Task: estimate the DFT-PBEsol result for SnMoO5 (space group Amm2, orthorhombic) (at 5 GPa) (remark: doubtful).
Answer: N(E) within ~0.2 eV of EF 0.129 states/eV per atom

Q: What does revPBE give for a freestanding sheet of In2Te3 (+2.25% biaxial strain in its plane)?
A: The work function φ is 5.2 eV.

Q: What does vdW-DF-C09 give for SnCdO2 (space group P4mm, tetragonal)?
A: The calculated smallest valence-to-conduction band gap at the same k-point is 1.151 eV.

Q: What does PBE0 give for ordered Si0.5Ge2.5N4 (space group I-4, tetragonal) (-0.75% biaxial strain in the (001) plane)?
A: The calculated smallest valence-to-conduction band gap at the same k-point is 4.545 eV.

Q: What does DFT (LDA) give for K2NiF4-type Ca2SiO4 (space group I4/mmm) (+1% biaxial strain in the (110) plane)?
A: The me* is 0.61 m0.

Task: estimate the LAK result for AuAlS2 (space group P-3m1, trigonal) (remark: doubtful).
Answer: directionally averaged hole effective mass (harmonic mean) 0.637 m0

Task: estimate the DFT-PBE result for MgV2O6 (space group C2/m, monoclinic).
Answer: length of lattice vector a 10.11 angstrom, b lattice parameter 3.470 angstrom, c 7.093 angstrom, density 2.983 g cm⁻³, average nearest-neighbor distance ⟨dNN⟩ 1.749 angstrom and conventional unit-cell parameter β 96.32 °

Task: estimate the MACE-MPA-0 (machine-learned potential) result for Cd3Hg3S5Se (space group P3m1, trigonal).
Answer: second-order elastic constant C44 12.12 GPa, VRH Poisson's ratio 0.366, longitudinal wave velocity of the polycrystalline aggregate 3.340 km/s, polycrystalline shear wave velocity 1.534 km/s and Debye temperature from elastic wave velocities 170.8 K